Q: What does r²SCAN+U+rVV10 give for cubic Rb2MnI6 (No. 225)?
A: The wavelength (dip in reflectance) is 700 nm and the reflectance (dip in reflectance) is 3 %.

Q: What does r²SCAN give for orthorhombic CdZr2TeO8 (No. 65)?
A: The volume is 12.7 Å³/atom.

Q: What does r²SCAN+rVV10 give for tetragonal K2SnCl6 (P4/mnc)?
A: The electrons per atom (filled shells, K 3p) is 6.0, the band centre from the valence band top (filled shells, K 3p) is -11.30 eV, the electrons per atom (filled shells, Sn 5s) is 1.0, the band centre from the valence band top (filled shells, Sn 5s) is -7.57 eV, the electrons per atom (filled shells, Sn 5p) is 1.8 and the electrons per atom (filled shells, Cl 3p) is 5.5.

Q: What does r²SCAN+rVV10 give for triclinic RbHg2InI4 (No. 1)?
A: The electrons per atom (filled shells, In 5p) is 1.7, the electrons per atom (filled shells, I 5p) is 5.3 and the band centre from the valence band top (filled shells, I 5p) is -1.81 eV.

Q: What does r²SCAN give for orthorhombic ThSiH (No. 63)?
A: The permittivity at 633 nm (ε1) is -2.7 and the permittivity at 633 nm (ε2) is 12.

Q: What does r²SCAN+rVV10 give for rhombohedral carbonyl sulfide (COS) (No. 160)?
A: The electron mass (in the ab plane) is 4.0 m_e and the electron mass (along c) is 1.4 m_e.

Task: estimate the r²SCAN+U result for cubic Sr2CuFeO6 (No. 225).
Answer: formation energy -1.92 eV/atom

Q: What does r²SCAN give for trigonal SrAu2Zn2In (No. 164)?
A: The states at the Fermi level per eV per atom of its element (Sr 4d) is 0.52, the states at the Fermi level per eV per atom of its element (Au 5d) is 0.063, the states at the Fermi level per eV per atom of its element (Zn 3d) is 0.007, the states at the Fermi level per eV per atom of its element (In 5s) is 0.043 and the states at the Fermi level per eV per atom of its element (In 5p) is 0.57.

Q: What does r²SCAN+U+rVV10 give for trigonal TlMnCrCl6 (No. 149)?
A: The sizes of spin moments (with spin-orbit coupling, Mn) is 4.49 μB, the sizes of spin moments (with spin-orbit coupling, Cr) is 2.76 μB and the net spin moment (with spin-orbit coupling) is 8.00 μB per formula unit.

Q: What does r²SCAN give for monoclinic Ni8Pt2Sb (No. 12)?
A: The magnetisation is 0.39 T and the spin polarisation at Fermi level is -62 %.

Task: estimate the r²SCAN result for orthorhombic Y2Pt5Au (No. 55).
Answer: states at Fermi level with spin-orbit coupling 0.43 per eV per atom

Task: estimate the r²SCAN result for tetragonal Ca2CoAgN (No. 123).
Answer: wavelength (dip in reflectance) 530 nm and reflectance (dip in reflectance) 42 %

Task: estimate the r²SCAN result for tetragonal TaVPd14 (No. 123).
Answer: volume 14.9 Å³/atom

Q: What does r²SCAN give for tetragonal CsAg2CeF8 (No. 97)?
A: The states at the Fermi level is 0.75 per eV per atom.

Q: What does r²SCAN+U+rVV10 give for monoclinic KLiVCl6 (No. 5)?
A: The quadrupole coupling size (Li) is 0.014 MHz, the highest NQR line (Li) is 0.008 MHz, the field gradient Vzz (V) is 9.87 ×10²¹ V/m², the field gradient's asymmetry (V) is 0.19, the quadrupole coupling size (V) is 12.4 MHz and the highest NQR line (V) is 2.65 MHz.

Q: What does r²SCAN give for tetragonal Ta3Mo2Pd (No. 123)?
A: The permittivity at 633 nm (ε1) is 4.1 and the permittivity at 633 nm (ε2) is 38.